Computed values

Task: estimate the r2SCAN+rVV10 with HSE06 band edges result for the MgPSe3(0001) [R-3]/CuInSe2(101) [I-42d] heterointerface.
Answer: valence band discontinuity ΔE_v (positive if higher in MgPSe3) -1.09 eV and conduction band discontinuity ΔE_c (positive if higher in MgPSe3) 1.17 eV

Task: estimate the r2SCAN+rVV10 with HSE06 band edges result for the ZnGa2Se4(100) [I-4]/HgF2(100) [Fm-3m] heterointerface.
Answer: valence band discontinuity ΔE_v (positive if higher in ZnGa2Se4) 2.34 eV and conduction band discontinuity ΔE_c (positive if higher in ZnGa2Se4) 2.28 eV

Q: What does r2SCAN+rVV10 with HSE06 band edges give for F-43m ZrCoBi(110) on Pnma GeS(001)?
A: The valence band discontinuity ΔE_v (positive if higher in ZrCoBi) is 0.331 eV and the conduction band discontinuity ΔE_c (positive if higher in ZrCoBi) is -0.0618 eV.

Q: What does r2SCAN+rVV10 with HSE06 band edges give for the GeAsSe(001) [Pnna]/BaS3(001) [P-42_1m] heterointerface?
A: The valence band discontinuity ΔE_v (positive if higher in GeAsSe) is 0.614 eV and the conduction band discontinuity ΔE_c (positive if higher in GeAsSe) is 0.440 eV.